First-principles data

Q: What does LDA give for hexagonal W3Te4 (P6_3/m)?
A: The DOS within ~0.4 eV of EF is 0.564 states/eV per atom, the VRH shear modulus G is 50.10 GPa, the polycrystalline Young's modulus (Hill) is 122.9 GPa, the elastic modulus C11 is 126.4 GPa, the elastic modulus C12 is 46.49 GPa and the elastic modulus C13 is 44.22 GPa.

Task: estimate the r2SCAN+D3(BJ) result for VP2O6F2 (P-3).
Answer: DOS within ~0.4 eV of EF 0.224 states/eV per atom, spin polarization near the Fermi level 100 % and largest single-site spin moment (m_max) 1.063 μB

Q: What does vdW-DF2 give for monoclinic In2Y4O (P2_1/m) ((001)-plane biaxial strain: -1%)?
A: The DOS within ~0.4 eV of EF is 0.725 states/eV per atom.

Task: estimate the HSE06 result for NbTaW4CN5 (Pm).
Answer: DOS within ~0.4 eV of EF 0.303 states/eV per atom

Q: What does r2SCAN give for Pb5SnSe4Te2 (Pm)?
A: The DOS within ~0.4 eV of EF is 0.208 states/eV per atom.

Q: What does PBEsol give for monoclinic Pu (P2_1/m) (remark: doubtful)?
A: The DOS within ~0.4 eV of EF is 2.358 states/eV per atom, the spin polarization near the Fermi level is 2.27 % and the largest single-site spin moment (m_max) is 2.438 μB.

Q: What does vdW-DF-cx give for monoclinic InFeO4 (P2_1/c) (lattice fixed to that of RuInO4)?
A: The DOS within ~0.4 eV of EF is 0.344 states/eV per atom, the spin polarization near the Fermi level is -13.94 % and the largest single-site spin moment (m_max) is 2.286 μB.

Task: estimate the LDA result for trigonal Al2Au6Ni3Ir (P3m1).
Answer: DOS within ~0.4 eV of EF 0.671 states/eV per atom

Q: What does v2-sregTM give for orthorhombic NiCo5ZrGe6 (Cmm2) ((010)-plane biaxial strain: +1%)?
A: The DOS within ~0.4 eV of EF is 0.664 states/eV per atom, the spin polarization near the Fermi level is 8.17 % and the largest single-site spin moment (m_max) is 0.313 μB.

Q: What does r2SCAN give for tetragonal GaNiZr4 (P4/mcc)?
A: The DOS within ~0.4 eV of EF is 1.155 states/eV per atom.

Task: estimate the AM05 result for orthorhombic ZnAuBa (Cmcm).
Answer: DOS within ~0.4 eV of EF 0.547 states/eV per atom

Q: What does r2SCAN give for trigonal MoNbTe4 (P-3m1) ((0001)-plane biaxial strain: +2%)?
A: The DOS within ~0.4 eV of EF is 0.429 states/eV per atom.

Q: What does HSE06 give for Sc7BiO4Te8 (I4mm)?
A: The DOS within ~0.4 eV of EF is 0.119 states/eV per atom.

Task: estimate the PBEsol result for tetragonal Au2Pd9Cr (I4/mmm) (I4/mmm ordering, 56% unlike pairs).
Answer: DOS within ~0.4 eV of EF 1.256 states/eV per atom and spin polarization near the Fermi level 22.45 %

Q: What does PBEsol give for orthorhombic AlPdGd (Pnma)?
A: The DOS within ~0.4 eV of EF is 0.775 states/eV per atom, the spin polarization near the Fermi level is -22.84 %, the VRH shear modulus G is 33.92 GPa, the polycrystalline Young's modulus (Hill) is 91.47 GPa, the largest single-site spin moment (m_max) is 7.000 μB and the Poisson's ratio from the Hill-averaged bulk and shear moduli is 0.348.

Q: What does MVS give for monoclinic Ag2SiTe3 (Cm) (+6.75% shear deformation between [100] and [010])?
A: The DOS within ~0.4 eV of EF is 0.312 states/eV per atom.

Q: What does AM05 give for NiGe2P3 (Cm) (on the lattice of NiSi2P3)?
A: The DOS within ~0.4 eV of EF is 0.252 states/eV per atom.

Task: estimate the PBEsol result for Rh6CuNiAl4 (I4/mmm) (+2.4% biaxial strain in the (001) plane, other dimensions held).
Answer: DOS within ~0.4 eV of EF 0.733 states/eV per atom, spin polarization near the Fermi level -24.33 %, largest single-site spin moment (m_max) 0.826 μB and average in-plane normal stress (+ tensile, − compressive) 10.16 GPa

Q: What does LDA give for monoclinic GaIn5N3As3 (Cm)?
A: The DOS within ~0.4 eV of EF is 0.145 states/eV per atom.

Q: What does PBEsol give for monoclinic AgCr3Se8 (C2/m)?
A: The DOS within ~0.4 eV of EF is 0.420 states/eV per atom and the spin polarization near the Fermi level is 36.95 %.

Task: estimate the MGGAC result for tetragonal VTaNb2Si4Sb4 (I4mm) (lattice fixed to that of Nb2TaVGe4Sb4).
Answer: DOS within ~0.4 eV of EF 0.239 states/eV per atom

Task: estimate the r2SCAN result for tetragonal CoIr9Ru2 (P4/mmm) ((100)-plane biaxial strain: +1%).
Answer: DOS within ~0.4 eV of EF 0.914 states/eV per atom and spin polarization near the Fermi level -2.61 %

Q: What does PBEsol give for monoclinic Y4SiGeTe2 (P2/m)?
A: The DOS within ~0.4 eV of EF is 0.249 states/eV per atom.

Task: estimate the r2SCAN+rVV10 result for 4Ha-TaSe2 ((0001)-plane biaxial strain: +3%).
Answer: DOS within ~0.4 eV of EF 0.678 states/eV per atom